Calculated properties

GeTaVS6, sheet, +3% uniaxial strain in its plane, at right angles to a shortest lattice vector
functional: PBE
energy relative to the unstrained structure: 6.146 meV atom⁻¹
uniaxial membrane stress (negative in compression): 1.878 N/m

ordered Al0.5Ga0.5As0.5P0.5 (Pmm2), -2.4% biaxial strain in the (010) plane
functional: HSE06@PBE
calculated smallest direct gap: 1.728 eV

Ni4SiGe (P-6m2), on the lattice of Ir4SiGe
functional: PBE
density of states N(E) averaged over approximately E_F ± 0.2 eV: 0.773 states/eV per atom

Ti6C5N (P-3m1), on the lattice of Zr6C5N
functional: LAK
density of states N(E) averaged over approximately E_F ± 0.4 eV: 0.216 states/eV per atom

Li2ZrF6 (P-31m), +1% biaxial strain in the (0001) plane
functional: PBEsol
lowest optical phonon frequency at Γ (imaginary shown as negative): 159.7 cm^-1
mean clamped-ion dielectric constant: 2.353
static refractive index n(0) averaged over directions: 1.534
birefringence n_∥ − n_⊥ relative to the optic axis: 0.008

wurtzite CdSe, +3% uniaxial strain along [0001]
functional: PBE
lowest optical phonon frequency at Γ (imaginary shown as negative): 33.05 cm^-1

ordered W0.25Mo0.75S0.75Te1.25 (Pm), +0.8% biaxial strain in the (001) plane
functional: rev-vdW-DF2
conduction-band effective mass: 0.69 m_0

TiNbO4 (Cmmm), +1% biaxial strain in the (001) plane
functional: SevenNet-0 (machine-learned potential)
energy relative to the unstrained structure: 2.252 meV atom⁻¹
avg. in-plane stress (+ = tension): 3.153 GPa

TlTi5S8 (C2/m)
functional: r2SCAN
calculated band gap: 0.0 eV

GaS (R3m), +1.2% uniaxial strain along [0001]
functional: PBE+D3(BJ)
hole effective mass (harmonic mean over directions): 0.428 m_0
energy relative to the unstrained structure: 0.160 meV atom⁻¹
σ_uniaxial (tensile > 0): 0.405 GPa

Sc2YGaN4 (Pmmm)
functional: PET-OMat-S (machine-learned potential)
lowest optical phonon frequency at Γ (imaginary shown as negative): -136.4 cm^-1

elpasolite Cs2LiLuCl6
functional: WC
atomic volume: 27 Å³ per atom